Calculated properties

Hf replacing Sr (Hf_{Sr}) in Ba3Sr2In4 (space group P-3m1, no. 164) (1 in every 8 substituted) was studied in r²SCAN+SOC, where its electronic DOS in a window of about ±0.4 eV centered on the Fermi energy equals 0.692 states/eV per atom. V2Nb2C3Si (space group P3m1) was studied in HSE06, where its electronic DOS in a window of about ±0.4 eV centered on the Fermi energy equals 0.420 states/eV per atom. A neutral Cu monovacancy (V_{Cu}) (14-fold site) in CoNi3Cu2Al6 (space group Amm2, no. 38) (periodic cell with 24 atoms) was studied in BLYP, where its electronic DOS in a window of about ±0.4 eV centered on the Fermi energy equals 0.414 states/eV per atom. Au replacing Rh (Au_{Rh}) in RhCoCuAl3 (space group C2, no. 5) (1 in every 4 substituted) was studied in rMS-RPBEl, where its electronic DOS in a window of about ±0.4 eV centered on the Fermi energy equals 0.419 states/eV per atom. Ga replacing Co (Ga_{Co}) in cobalt distannide (space group I4/mcm, no. 140) (1 in every 8 substituted) was studied in HSE06, where its electronic DOS in a window of about ±0.4 eV centered on the Fermi energy equals 0.373 states/eV per atom. Within vdW-DF-cx, a neutral Ir-on-Si antisite (site 2 of 2) in SrCaIr2Si2 (space group P4mm) (24-atom cell) is found to have an electronic DOS in a window of about ±0.4 eV centered on the Fermi energy of 0.515 states/eV per atom. Si2CGe (space group Cm) was studied in BEEF-vdW, where its electronic DOS in a window of about ±0.4 eV centered on the Fermi energy equals 0.160 states/eV per atom. Within r²SCAN+rVV10+SOC, a neutral La monovacancy (V_{La}) in LaRhAsO (space group P4/nmm, no. 129) (periodic cell with 32 atoms) is found to have an electronic DOS in a window of about ±0.4 eV centered on the Fermi energy of 0.359 states/eV per atom. Ga replacing B (Ga_{B}) in orthorhombic ruthenium diboride (Ga doping level: 25%) was studied in vdW-DF-C09, where its electronic DOS in a window of about ±0.4 eV centered on the Fermi energy equals 0.306 states/eV per atom. Al replacing Cr (Al_{Cr}) (4-fold site) in Cr23C6 (space group Fm-3m, no. 225) (1 in every 23 substituted) was studied in PBEsol, where its electronic DOS in a window of about ±0.4 eV centered on the Fermi energy equals 0.887 states/eV per atom. Within OFR2, ScRhGa5 (space group P4/mmm, no. 123) is found to have an electronic DOS in a window of about ±0.4 eV centered on the Fermi energy of 0.301 states/eV per atom. Within r2SCAN, a neutral Zn-on-Sn antisite (site 1 of 3) in Ca2AgZn3Sn4 (space group P-4m2) (30-atom cell) is found to have an electronic DOS in a window of about ±0.4 eV centered on the Fermi energy of 0.275 states/eV per atom. Within HSE06, MnRu7Si4 (space group Cm) (close pair) is found to have an electronic DOS in a window of about ±0.4 eV centered on the Fermi energy of 0.421 states/eV per atom, a spin polarization around the Fermi energy of -0.09 %, a M_tot per cell of 6.235 μB and a largest local magnetic moment (spin contribution) of 3.807 μB. Pt replacing Au (Pt_{Au}) in L11 AuCu (1 in every 16 substituted) was studied in r²SCAN+rVV10, where its electronic DOS in a window of about ±0.4 eV centered on the Fermi energy equals 0.291 states/eV per atom. Ag replacing Nb (Ag_{Nb}) in niobium monosulfide (space group P-3m1, no. 164) (1 in every 18 substituted) was studied in WC, where its electronic DOS in a window of about ±0.4 eV centered on the Fermi energy equals 0.574 states/eV per atom. Within v2-sregTM, Pb replacing Sn (Pb_{Sn}) (3-fold site) in Y3Co2Sn3 (space group P-1, no. 2) (1 in every 12 substituted) is found to have an electronic DOS in a window of about ±0.4 eV centered on the Fermi energy of 0.671 states/eV per atom. Ba2Au6Ge3 (space group P-62m, no. 189) was studied in r2SCAN, where its electronic DOS in a window of about ±0.4 eV centered on the Fermi energy equals 0.377 states/eV per atom. Within PBEsol, CoNi3CuAl5 (space group P4mm, no. 99) is found to have an electronic DOS in a window of about ±0.4 eV centered on the Fermi energy of 0.416 states/eV per atom, a spin polarization around the Fermi energy of 3.13 % and a largest local magnetic moment (spin contribution) of 0.371 μB. Within SOGGA11, ScCoPdZn (space group F-43m, no. 216) is found to have an electronic DOS in a window of about ±0.4 eV centered on the Fermi energy of 0.536 states/eV per atom. Ta substituting for Nb in TiNb2V2B6 (space group Cmmm) (1 in 8) was studied in r2SCAN, where its electronic DOS in a window of about ±0.4 eV centered on the Fermi energy equals 0.246 states/eV per atom. Ga substituting for Al in AlTaC2 (space group P3m1) (1 in 9) was studied in PBEsol, where its electronic DOS in a window of about ±0.4 eV centered on the Fermi energy equals 0.247 states/eV per atom. Pd substituting for Cu in ScAuCuGa (space group F-43m) (1 in 8) was studied in PBEsol, where its electronic DOS in a window of about ±0.4 eV centered on the Fermi energy equals 0.386 states/eV per atom. Pb replacing Si (Pb_{Si}) (3-fold site) in Sc3Cu4Si4 (space group C2/m, no. 12) (1 in every 12 substituted) was studied in HSE06, where its electronic DOS in a window of about ±0.4 eV centered on the Fermi energy equals 0.182 states/eV per atom. Nb2Pd (space group P4/nmm) was studied in HISS, where its electronic DOS in a window of about ±0.4 eV centered on the Fermi energy equals 0.613 states/eV per atom. Within PBEsol, a neutral La monovacancy (V_{La}) (8-fold site) in La8SiBi5 (space group I-4, no. 82) (periodic cell with 28 atoms) is found to have an electronic DOS in a window of about ±0.4 eV centered on the Fermi energy of 0.826 states/eV per atom. A neutral La monovacancy (V_{La}) (10-fold site) in La2Cu2P3 (space group P-1, no. 2) (periodic cell with 28 atoms) was studied in HSE06, where its electronic DOS in a window of about ±0.4 eV centered on the Fermi energy equals 0.340 states/eV per atom. Sn substituting for Si (site 7 of 11) in Si11C3 (space group Cm) (1 in 33) was studied in r2SCAN, where its electronic DOS in a window of about ±0.4 eV centered on the Fermi energy equals 0.136 states/eV per atom. Within r2SCAN, Y2Pd4CuGa3 (space group P-4m2) is found to have an electronic DOS in a window of about ±0.4 eV centered on the Fermi energy of 0.508 states/eV per atom. Within LAK, a neutral Mo monovacancy (V_{Mo}) (next to 6 C) in CrMo3C2N2 (space group P3m1, no. 156) (periodic cell with 32 atoms) is found to have an electronic DOS in a window of about ±0.4 eV centered on the Fermi energy of 0.283 states/eV per atom. Within PBEsol, a neutral Cr monovacancy (V_{Cr}) in CrTiHfN3 (space group P3m1, no. 156) (periodic cell with 24 atoms) (remark: not the ground state) is found to have an electronic DOS in a window of about ±0.4 eV centered on the Fermi energy of 0.304 states/eV per atom, a spin polarization around the Fermi energy of -24.43 %, a M_tot per cell of 4.383 μB and a largest local magnetic moment (spin contribution) of 1.598 μB. Fe replacing Mn (Fe_{Mn}) in Mn2ZrCSi (space group Cmcm, no. 63) (1 in every 12 substituted) was studied in N12, where its electronic DOS in a window of about ±0.4 eV centered on the Fermi energy equals 0.746 states/eV per atom, its spin polarization around the Fermi energy equals -6.90 %, its M_tot per cell equals 9.932 μB and its largest local magnetic moment (spin contribution) equals 1.011 μB. A neutral Al-on-Ti antisite in TiRu2Al (space group P4/mmm) (32-atom cell) was studied in r2SCAN, where its electronic DOS in a window of about ±0.4 eV centered on the Fermi energy equals 0.615 states/eV per atom.